First-principles data

gaseous FeS2, name: iron disulfide; ωB97M-V without VV10//ωB97X-D3(BJ) (remark: a ground state's spin is unsure; spin-contaminated); permanent dipole moment (PDM): 0.01 D
amorphous InGaZnO4 (cooled at 270 K/ps), O atom (bonded to 1 In, 1 Ga and 1 Zn; to 1 In, 1 Ga and 2 Zn without the defect; 2.84 Å from the defect) at an O vacancy (charge +2; the missing O was bonded to 1 Ga and 2 Zn; nearest metals Ga at 2.0 Å, Ga at 3.0 Å, Zn at 3.0 Å, Zn at 3.0 Å and Ga at 3.1 Å); LAK on r2SCAN geometries (remark: such values missed their lab check; a learned potential made the glass; includes a lasting rearrangement of the glass); ¹⁷O quadrupolar coupling constant C_Q: 4.38 MHz
3C-SiC (#216), Pt replacing C, uncharged; DFT-PBEsol (remark: from a small supercell, whose images affect the defect strongly); on-site force constant of Pt along the softest direction: 19.5 eV/Å²; intermediate principal value of the onsite force-constant tensor Φii of the platinum atom: 19.5 eV/Å²; on-site IFC of Pt (stiffest axis): 24.8 eV/Å²
perovskite-phase CaZrO3, epitaxial (001) film, -1% in-plane biaxial strain, P21/m symmetry, axes apc ≤ bpc; DFT-PBEsol (remark: not checked against measurements); a-axis length: 3.951 angstrom; b lattice parameter: 3.951 angstrom; length of lattice vector c: 4.021 angstrom; V/f.u.: 62.74 Å3; average M–X–M angle between connected octahedra: 144.4 degrees; largest absolute difference between a cell angle and 90°: 2.0 degrees
Ge dangling bond back-bonded to three Ge atoms near the GeO2/Ge(001) interface, 1.5 Å into the Ge from interface 2, total charge +1, reaction: Ge-H + H in a bond of the channel → bare Ge + H2; HISS (remark: one path at one site in one model; not checked against measurements); reverse barrier: 0.76 eV
dried amorphous SiO2, with strained, exposed Si and 1.4 free OH per nm², reaction MoOCl4 → MoOCl3* + Cl*, 1.45 nm² cell; r2SCAN+rVV10 (remark: one patch of a glass that a learned potential made; the slab has a lower form); r(Cl–Si) for the bond formed, product structure: 2.03 angstrom
reactant complex of the gas-phase reaction HfCpCl3 + HOSiH2OSiH2OH → Hf(OSiH2OSiH2OH)Cl3 + CpH, singlet; second reactant: a molecular model of a pair of neighbouring silanols; surface modeled: silica; ωB97X-D3(BJ); hydrogen–carbon distance for the bond that the reaction forms: 3.15 angstrom; MBO(H–C) for the bond formed during the reaction: 0.00
Pt5TlP (#123), DFT-r2SCAN optimised crystal structure; r2SCAN + spin-orbit coupling; average carrier speed at the Fermi level: 6.07 ×10⁵ m/s
the second transition state in the aqueous cleavage of the Si-N bond of SiF2-NH in the ring SiF2NH(SiH2NH)2 (a cluster model of silicon nitride) by OH⁻, 3 further explicit waters, etchant at 1 mol/L, associative path; at this point: H transfer; ωB97M-V/SMD//B3LYP-D4; WBI(Si–N_leaving): 0.49; IAO charge on the central Si atom: 1.88 e; leaving N atom charge (IAO): -1.07 e
the gas-phase dissociation SiMe(OH) → SiMe + OH; B2GP-PLYP-D3(BJ)//ωB97X-D3(BJ) (remark: not checked against measurements); bond dissociation energy at 0 K: 5.20 eV
the aqueous cleavage of the Si-Si bond of SiH2(OH)-SiH2PH2 (a cluster model of phosphorus-doped silicon) by F⁻, 3 further explicit waters, etchant at 1 mol/L, associative path; r2SCAN-D4/SMD//B3LYP-D4 (remark: this method missed its lab check); activation free energy at 25 °C (largest rise from the reactants or any earlier minimum): 49.6 kJ mol⁻¹; log₁₀(k_TST/s⁻¹) per bond (25 °C, [etchant] = 1 M): 4.1
romarchite (SnO), C replacing Sn, Δμi = 0 for all elements, relative to the elemental phases; DFT-HSE06 (remark: an unsure finite-size correction; not checked against measurements); defect formation energy at mid-gap: 3.78 eV; thermodynamically stable charge state at EF = E_VBM + Eg/2: 0.00 e; energy of formation for net charge 0 with the electron chemical potential at the VBM: 3.78 eV
gaseous Nb(O)Me2⁺, singlet, cation of: dimethyloxoniobium; ωB97X-D3(BJ); E_ZPE: 1.974 eV
polar orthorhombic (Pca21) ZrO2 with Ca on 9.38% of the cation sites and compensating vacancies on 4.69% of the O sites, stress-free, one quasi-random Zr29Ca3O61 cell, uniform polarization reversal with oxygen crossing the cation planes, through Pbcm; r2SCAN+rVV10 (remark: this method missed its lab check; the polar phase is strongly distorted; includes an atom's hop to another site; real films switch at far lower fields); homogeneous-switching coercive field from the path's steepest slope, forward: 17.5 MV/cm; homogeneous-switching coercive field from the path's steepest slope, backward: 19.4 MV/cm
RhSi (#62), interstitial Si; LAK + defect scattering theory (remark: not checked against measurements; only the initial slope, as a whole at.% may add far less; may not be converged with the cell's size; may depend on the cell's size); average residual resistivity per at.% over crystal directions, dilute limit: 209 μΩ cm per at.%
reaction Ti(C6H6)2(g) + 9/2 [AlH(CH3)2]2(g) → Al3Ti(s) + 6 Al(CH3)3(g) + 2 C6H6(g) + 9/2 H2(g); optB88-vdW//rev-vdW-DF2 (remark: this method missed its lab check, putting depositions too far uphill); electronic contribution to the reaction energy: 1.93 eV; reaction free energy at 200 °C with each gas at 1 bar: -3.00 eV; reaction free energy at 300 °C with each gas at 1 bar: -3.95 eV; reaction free energy at 400 °C with each gas at 1 bar: -4.90 eV
porous organosilica glass (SiCOH) with Me/Si = 2/3 (simulation cell: Si27C18O45H54), reaction Si-CH3 + NH3 → Si-NH2 + CH4 of one molecule with one Si-CH3 bond, at one 1.84 Å bond picked for a low transition state and for a low product, with the attacked Si bonded to 3 O and 1 C, and the leaving C to 3 H and 1 Si at angles of 111°, 111° and 111° to the bond; r2SCAN+rVV10 (remark: the glass is a bond-switching model); ΔZPE of the pre-reaction complex (vs. free molecule + bare glass): 0.04 eV; change in zero-point energy from the isolated gas molecule and empty glass to the transition state: -0.04 eV; change in zero-point energy on reaction, from the free gas and the empty glass to the reacted glass and the free by-product: 0.00 eV
reaction SiHFI2(g) + e⁻ → SiHFI⁺(g) + I(g) + 2e⁻; B2GP-PLYP-D3(BJ)//ωB97X-D3(BJ) (remark: not checked against measurements); Eth (thermochemical, 0 K): 10.82 eV
N-doped 4H-SiC (P6₃mc, 1.0×10²¹ cm⁻³, 2.08% of C sites substituted), periodically repeated neutral dopants, k site coordinated by 4 Si, r2SCAN lattice constants of the pristine host, site symmetry 3m, no SOC; DFT-r2SCAN (remark: not checked against measurements; another form is close in energy, and other methods may prefer it); Ω_cell × rms electron–dopant matrix element Mkk′ for k and k′ 1.18 Å⁻¹ apart at 0.00 eV from the band edge: 59 eV Å³
fluorinated α-Al2O3(0001) with 15.3×10¹⁴ F/cm², reaction Al* + 3 F* + 2 HI(g) → Al vacancy + AlFI2(g) + 2 HF(g) at a top Al atom (originally bonded to 3 O and 3 F), periodic surface cell, 1.37 nm² in area; ωB97M-V//r2SCAN+rVV10 (remark: r2SCAN+rVV10 missed its lab check on which materials etch); total reaction energy per atom removed: 5.32 eV
cluster of 3 Cu atoms on the bare TaC(100) surface, lowest total energy among the structures sampled, no cluster-surface reaction; DFT-PBEsol (remark: the same calculation in r2SCAN+rVV10 missed its lab check); energy gain per atom on clustering of isolated adatoms (positive if clustering is favourable): 0.65 eV; detachment energy of one atom to an isolated adatom: 0.88 eV; E_f/atom, referenced to the bulk metal: 0.82 eV; Eb = (E_slab + n E_atom − E_cluster/slab)/n: 3.26 eV
o-HfO2 (#29), Gd replacing Hf; DFT-r2SCAN; non-4f unpaired-electron count for net charge +1: 0.0; non-4f unpaired-electron count for net charge 0: 1; non-4f unpaired-electron count for net charge -1: 0.0
wurtzite-type ZnO containing Ge at 4.17% of cation sites and charge-balancing cation vacancies at 4.17% of cation sites, zero pressure, one Zn44Ge2O48 SQS, single-domain state; DFT-r2SCAN (remark: not checked against measurements); piezoelectric stress constant e33: 1.24 C/m²; piezoelectric stress constant e31: -0.64 C/m²; piezoelectric stress constant e15: -0.46 C/m²; effective e31 of a clamped film: -1.24 C/m²
gas-phase reaction CH3NH2 → CH2NH2 + H; a collision-limit estimate on ωB97M(2)//PBE0-D3(BJ) with Lindemann falloff (remark: not checked against measurements); log10 of the upper limit to the rate constant in s⁻¹ at 300 °C in 100 Pa of N2: -19.4
AlMe2Cl adsorbed on chlorinated rutile TiO2(110), with 2.6 terminal Cl and 2.6 bridging Cl per nm², molecular adsorption, coverage 0.87 nm⁻²; ωB97M-V//r2SCAN+rVV10 (remark: not checked against measurements; depends on the slab's thickness; counts from the monomer, though the vapour can be largely dimers; at best metastable, as a reacted form is lower in r2SCAN+rVV10); adsorption energy (negative if bound): -1.72 eV
amorphous multicomponent oxide with In, Ga and Zn cations in a mole ratio of 2:1:1, O atom (bonded to 2 In and 1 Ga at 1.87 to 2.14 Å), no defects, quench #7; r2SCAN with semicore states (remark: such values missed their lab check; a learned potential made the glass); ¹⁷O quadrupolar coupling constant C_Q: 5.92 MHz
gas-phase ligand exchange Al(CH3CH(CH3)O)(CH3)2 + Si2H6 → AlH(CH3CH(CH3)O)(CH3) + CH3SiH2SiH3; transition-state theory with Eckart tunneling on ωB97M-V//ωB97X-D3(BJ) (remark: not checked against measurements); log10 P_rxn (per collision, T = 100 °C, high-pressure limit): -21.3; log10 P_rxn (per collision, T = 200 °C, high-pressure limit): -18.3; log10 P_rxn (per collision, T = 300 °C, high-pressure limit): -16.3; log10 P_rxn (per collision, T = 400 °C, high-pressure limit): -14.9
HfF4(100), reaction Hf* + 4 F* + 4 HCOOH(g) → Hf vacancy + Hf(HCOO)4(g) + 4 HF(g) at a top Hf atom (originally bonded to 6 F), periodic surface cell, 1.52 nm² in area; RPBE//r2SCAN+rVV10 (remark: r2SCAN+rVV10 missed its lab check on which materials etch); total reaction energy per atom removed: 2.51 eV
AlAs, Pb replacing Al; DD-RSH-CAM (remark: spin-orbit coupling matters here, and is left out; a lower state may be missing; this method missed its lab check); (+/0) donor level above the valence band: 1.72 eV; (+/0) donor level below the conduction band: 0.51 eV; (0/-) acceptor level above the valence band: 2.03 eV; (0/-) acceptor level below the conduction band: 0.20 eV
the gas-phase dissociative electron attachment e⁻ + MnO(OH)2 → MnO(OH)⁻ + OH; CCSD(T)//ωB97X-D3(BJ) (remark: not checked against measurements; some of this molecule's thresholds have a large triples correction; spin-contaminated); Eth (thermochemical, 0 K): 1.31 eV
one W atom replacing one Si atom 4.4 Å under the Si-terminated (112) face of WSi2 in its tetragonal form; rev-vdW-DF2; W height above the topmost atoms of the clean surface: -3.83 angstrom; off-centre displacement of the tungsten atom: 0.59 angstrom; d(W–nearest W): 2.50 angstrom; shortest d(W–Si): 2.64 angstrom; W Bader charge: 0.26 e; maximum atomic displacement d_max in the host: 0.45 angstrom
the gas-phase reaction CH3N(CH3)CH2CH2NCH2 → CH3N(CH3)CH2CH2 + CH2N; PBE0-D3(BJ) (remark: not checked against measurements); reaction enthalpy at 298 K: 294.1 kJ mol⁻¹; reaction entropy change, ΔSr, at 298 K and 1 bar: 187 J/(mol K)